Calculated properties

formula  symmetry  case  functional  remark  thermodynamic transition level ε(+1/-1) relative to the valence band maximum at a hydrostatic volumetric strain of -1.5% [eV]  thermodynamic transition level ε(+1/-1) relative to the valence band maximum at a hydrostatic volumetric strain of +1.5% [eV]  ε(+1/-1) − E_VBM at -2% biaxial (001) strain [eV]  (+1/-1) charge transition level above the VBM at -1% strain under uniaxial stress along [100], most favorable defect orientation [eV]  (+1/-1) charge transition level above the VBM at +1% strain under uniaxial stress along [100], most favorable defect orientation [eV]
4H-SiC  P63mc  O on C's site next to interstitial H, in its lowest form at each charge  hybrid DFT (HSE06)  its two charges lie on unlike sites or axes; not checked against measurements  2.941  2.911  2.710  2.824  2.942